- rhombohedral Sc₂SiGeTe₆ (#146): r2SCAN+rVV10 theoretical E_g (direct) 1.213 eV
- tetragonal TlInSeCl₆ (#82), [001] axis strained uniaxially by -0.8%: HSE06 theoretical E_g (direct) 3.147 eV
- monoclinic In₃AlP₃As (#8), same cell size and shape as In₃AlP₃Sb: PBEsol theoretical E_g (direct) 0.429 eV
- NaBiF4 (I41/amd), on the lattice of AgBiF4: HSE12s theoretical E_g (direct) 6.419 eV